[r2SCAN+D3(BJ)] Ga2Bi2SeS in Cm, 1 + 1 superlattice: enthalpy of formation = -0.41 eV per atom
[MACE-MPA-0 (machine-learned potential)] Zr4Co3Ga in P4/mmm, #123: enthalpy of formation = -0.33 eV per atom
[SG4] AgCuCdSnS4 in I-4, #82 (remark: doubtful: it includes the strain energy of another functional's geometry): enthalpy of formation = -0.33 eV per atom
[r²SCAN] Co4Ni4N in Pmm2, #25, superlattice period 2 + 2 (remark: doubtful: it includes the strain energy of another functional's geometry): enthalpy of formation = 0.07 eV per atom
[GGA-PBEsol] Fe2Co4ZnSi in P4/mmm, #123, superlattice period 1 + 1: enthalpy of formation = -0.27 eV per atom
[r²SCAN] GeScBiS2Te2 in Pmm2, #25, superlattice period 2 + 2: enthalpy of formation = -0.65 eV per atom
[HSE] ScCoBC in Pmm2, #25, superlattice period 1 + 1: enthalpy of formation = -0.19 eV per atom
[MS-B86bl] Ta2Cu3Ni3 in P-6m2 (remark: doubtful: it includes the strain energy of another functional's geometry): enthalpy of formation = -0.05 eV per atom
[SevenNet-l3i5+D3(BJ) (machine-learned potential)] In2AlGaSe6 in R3m, #160, superlattice period 1 + 1: enthalpy of formation = -0.59 eV per atom
[MACE-MPA-0 (machine-learned potential)] Ni6CuAu in P2/c, #13, superlattice period 2 + 2: enthalpy of formation = 0.07 eV per atom
[LDA] Hf2TiN in Cmmm, #65: enthalpy of formation = -1.00 eV per atom
[r²SCAN] Au3GaTe4 in I-42m: enthalpy of formation = -0.13 eV per atom
[LDA] TaTiMn4B2 in Amm2, #38, superlattice period 1 + 1 (remark: doubtful: it includes the strain energy of another functional's geometry): enthalpy of formation = -0.52 eV per atom
[GGA-PBEsol] Na2Sr2ZnHgBi2 in P-4m2, #115, superlattice period 1 + 1: enthalpy of formation = -0.51 eV per atom
[MACE-MPA-0 (machine-learned potential)] L12 Ni3Ge: enthalpy of formation = -0.28 eV per atom [measured: formation enthalpy = -117 kJ/mol]
[GGA-PBEsol] LaYIr2Zn in Pmmn, #59, superlattice period 2 + 2: enthalpy of formation = -0.66 eV per atom
[SevenNet-0 (machine-learned potential)] CrIr in Pmma: enthalpy of formation = -0.27 eV per atom
[SCAN] AgAl in P21/m, #11 (remark: doubtful: it includes the strain energy of another functional's geometry): enthalpy of formation = -0.12 eV per atom
[RPA@r2SCAN] MgHfZrPd in P4mm, #99: enthalpy of formation = -0.41 eV per atom
[r²SCAN] Lu3AlO in Pm-3m, #221: enthalpy of formation = -1.41 eV per atom
[SevenNet-0 (machine-learned potential)] purple plague (AuAl2) in Fm-3m, #225: enthalpy of formation = -0.45 eV per atom [measured: formation enthalpy = -30.2 kcal/mol, or -0.437 eV/atom (298 K)]
[r²SCAN] Zr6CdIn in F4132, #210, superlattice period 2 + 2: enthalpy of formation = -0.21 eV per atom
[r²SCAN] RuRhCo in Pmm2, #25 (remark: doubtful: it includes the strain energy of another functional's geometry): enthalpy of formation = 0.11 eV per atom
[MACE-MPA-0 (machine-learned potential)] Ti2CoAl2 in I4mm, #107: enthalpy of formation = -0.45 eV per atom
[optPBE-vdW] Ta2Co in I4/mcm, #140 (remark: doubtful: it includes the strain energy of another functional's geometry): enthalpy of formation = -0.25 eV per atom
[GGA-PBEsol] MgZn3Hg2TeSSe4 in Cm, #8, superlattice period 2 + 2: enthalpy of formation = -0.54 eV per atom
[GGA-PBEsol] La4Zn2Al in R-3m, #166: enthalpy of formation = -0.19 eV per atom
[rev-vdW-DF2] Sn2Cd2SeSTe2 in Pm, #6: enthalpy of formation = -0.39 eV per atom
[r²SCAN] Sc6SiGeS4 in Pmmm, #47, superlattice period 1 + 1: enthalpy of formation = -1.76 eV per atom
[GGA-PBEsol] SrY2Se2S2 in P2/m, 1 + 1 superlattice: enthalpy of formation = -2.04 eV per atom
[r²SCAN] Cs4Cd4P2BiSb in P4mm, #99, superlattice period 1 + 1: enthalpy of formation = -0.43 eV per atom
[vdW-DF] TiWRu6Al4 in Pmmm, #47, superlattice period 1 + 1 (remark: doubtful: it includes the strain energy of another functional's geometry): enthalpy of formation = -0.59 eV per atom